Computed values

Within r2SCAN+rVV10, the etch step (*Ge)2(*SiH)Ge• + SF6(g) → (*Ge)2(*SiH)GeF + SF5(g) (the dangling bond taking F from SF6) on Si₀.₅Ge₀.₅(100)-(2×1):H (one H per dimer atom) (supercell cross-section 1.22 nm²) (remark: one random arrangement of the alloy) is found to have a length of the new Ge-F bond in the product of 1.77 Å.